Calculated properties

formula	symmetry	theory	remark	energy of mixing from GaN and BN in the F-43m structure [meV/atom]
GaBN2	#115	B3LYP	doubtful: the cell and its end members may not have kept one structure	375.5